Crystal; Space group; System; Functional; Remark; Result
NiTi₂; I4/mmm; under biaxial strain of +1.2% in the (001) plane; LDA; without LO-TO splitting; highest Γ-point phonon frequency 331 cm-1
As₅P₃; P3m1; [11-20] axis strained uniaxially by +3%; HSE06+D3(BJ); -; calculated band gap Eg 0.0 eV
PdSeO₃; P2₁/m; under biaxial strain of -0.8% in the (001) plane; rVV10; without LO-TO splitting; highest Γ-point phonon frequency 704 cm-1
W₃TaN₄; Cmm2; -; PBEsol; -; B0 394 GPa